Calculated properties

At the r2SCAN level, ZrRh6Ge4 (P-6m2) shows a density of states within about 0.4 eV of the Fermi level of 0.446 states/eV per atom.

According to PBEsol, the Oᵢ× defect in Hf₆GeAs₂ (P31m, no. 157) (simulation box of 27 atoms) has a density of states within about 0.4 eV of the Fermi level of 0.462 states/eV per atom.

According to PBEsol, the W_Ti defect in δ′-dititanium nitride (substituted fraction x = 1/20) has a density of states within about 0.4 eV of the Fermi level of 0.494 states/eV per atom.

According to r2SCAN+SOC, TiMo2Si2C5 (P3m1) has a density of states within about 0.4 eV of the Fermi level of 0.476 states/eV per atom.

At the optPBE-vdW level, the La_Yb defect in YbRhIn₅ (P4/mmm, no. 123) (substituted fraction x = 1/4) (remark: doubtful) shows a density of states within about 0.4 eV of the Fermi level of 0.396 states/eV per atom.

At the HSE12s level, TaSnS₂Se₂ (P1̄, no. 2) shows a density of states within about 0.4 eV of the Fermi level of 0.282 states/eV per atom.

According to LDA, Ni2Cu3Al4In (Cm) has a density of states within about 0.4 eV of the Fermi level of 0.300 states/eV per atom.

According to r2SCAN, Si substituting for As (site 2 of 2) in Nb4AsP3 (Cm) (1 in 4) has a density of states within about 0.4 eV of the Fermi level of 0.347 states/eV per atom.

At the optB88-vdW level, a neutral Al-on-Au antisite (5-fold site) in La2IrAu3Al4 (P-4m2) (30-atom cell) shows a density of states within about 0.4 eV of the Fermi level of 0.566 states/eV per atom.

According to PBEsol, the N_C defect in LuB₂C (Pbam, no. 55) (substituted fraction x = 1/8) has a density of states within about 0.4 eV of the Fermi level of 0.189 states/eV per atom.

At the HSE06 level, Cd substituting for Nb in NbPt2 (Immm) (1 in 9) shows a density of states within about 0.4 eV of the Fermi level of 0.452 states/eV per atom.

At the HSEsol level, the Cr_Ga× defect in NbCr₄Ga (F4̄3m, no. 216) (simulation box of 24 atoms) shows a density of states within about 0.4 eV of the Fermi level of 0.470 states/eV per atom, a spin polarisation near the Fermi level of 16.50 %, a net spin moment of the cell of 3.057 μB and a largest spin moment on one atom of 3.296 μB.

At the HISS level, the Ti_Rh× defect in Ti₄Rh₃ (R3̄, no. 148) (simulation box of 28 atoms) shows a density of states within about 0.4 eV of the Fermi level of 0.626 states/eV per atom.

According to HSE06, RuAl₁₂ (Im3̄, no. 204) has a density of states within about 0.4 eV of the Fermi level of 0.222 states/eV per atom.

According to OFR2, the V_Ag× defect (site 3 of 6) in Ag₁₅In₄Bi (P4/mmm, no. 123) (simulation box of 40 atoms) has a density of states within about 0.4 eV of the Fermi level of 0.322 states/eV per atom.

At the vdW-DF2 level, Hf₂TiVN₄ (R3̄m, no. 166) shows a density of states within about 0.4 eV of the Fermi level of 0.518 states/eV per atom.

According to r2SCAN+D3(BJ), the V_Sn× defect (next to 3 S and 3 Se) in TaSn₂S₄Se₂ (P1, no. 1) (simulation box of 36 atoms) has a density of states within about 0.4 eV of the Fermi level of 0.122 states/eV per atom.

At the r2SCAN level, the Ir_Rh× defect in FeIrRhPd (P4mm, no. 99) (simulation box of 32 atoms) (remark: doubtful) shows a density of states within about 0.4 eV of the Fermi level of 0.920 states/eV per atom, a net spin moment of the cell of 0.002 μB and a largest spin moment on one atom of 3.242 μB.

According to HSE06, the V_Au× defect (next to 4 In and 4 Sn) in Au₃In₄Sn₂ (I4̄m2, no. 119) (simulation box of 45 atoms) has a density of states within about 0.4 eV of the Fermi level of 0.327 states/eV per atom.

According to BEEF-vdW, the Ni_P× defect in Ba₂NiP (R3m, no. 160) (simulation box of 28 atoms) has a density of states within about 0.4 eV of the Fermi level of 0.683 states/eV per atom.

At the PBEsol level, the V_W× defect in Ta₂WSi₂ (P4/mbm, no. 127) (simulation box of 30 atoms) shows a density of states within about 0.4 eV of the Fermi level of 0.538 states/eV per atom.

According to LDA, Sn substituting for Al in HfCu2Al (P63/mmc) (1 in 8) has a density of states within about 0.4 eV of the Fermi level of 0.356 states/eV per atom.

At the vdW-DF2 level, the Zn_In defect in Mg₃Au₂In (Pmc2₁, no. 26) (substituted fraction x = 1/4) shows a density of states within about 0.4 eV of the Fermi level of 0.307 states/eV per atom.

According to r2SCAN, FePt₃Au₂ (C2/m, no. 12) has a density of states within about 0.4 eV of the Fermi level of 0.639 states/eV per atom, a spin polarisation near the Fermi level of -41.31 %, a largest spin moment on one atom of 3.396 μB and an energy of mixing from FePt5 and FeAu5 in the C2/m structure of 14.07 meV/atom.

According to HSE12, the Oᵢ× defect in Ti₆Bi₂N (P3̄m1, no. 164) (simulation box of 27 atoms) has a density of states within about 0.4 eV of the Fermi level of 0.575 states/eV per atom.

At the PBEsol level, Mo₆MnFeAl₄C₄ (Cm, no. 8) shows a density of states within about 0.4 eV of the Fermi level of 0.542 states/eV per atom, a spin polarisation near the Fermi level of -19.14 %, a largest spin moment on one atom of 1.564 μB and an energy of mixing from Mo3MnAl2C2 and Mo3FeAl2C2 in the P3m1 structure of 4.587 meV/atom.

At the HSEsol level, LaZn₂GaGe (Cmme, no. 67) shows a density of states within about 0.4 eV of the Fermi level of 0.170 states/eV per atom.

According to PBEsol, the V_Y× defect (12-fold site) in Y₂Pd₅Si₂ (P4/mmm, no. 123) (simulation box of 36 atoms) has a density of states within about 0.4 eV of the Fermi level of 0.444 states/eV per atom.

At the OFR2 level, La₅Ag (P4/mmm, no. 123) shows a density of states within about 0.4 eV of the Fermi level of 1.471 states/eV per atom.

According to PBEsol, a neutral Ne interstitial in Hf3Ti2In3 (P63/mcm) (32-atom cell) has a density of states within about 0.4 eV of the Fermi level of 1.058 states/eV per atom.

At the PBEsol level, the Ge_Pt defect (next to 11 Pt and 1 Ti) in TiPt₈ (I4/mmm, no. 139) (Ge doping level: 4.17%) shows a density of states within about 0.4 eV of the Fermi level of 0.716 states/eV per atom.

At the r2SCAN level, the Ag_In defect in CrCo₂In Heusler alloy (substituted fraction x = 1/8) shows a density of states within about 0.4 eV of the Fermi level of 1.080 states/eV per atom, a spin polarisation near the Fermi level of 8.47 %, a net spin moment of the cell of 33.22 μB and a largest spin moment on one atom of 2.240 μB.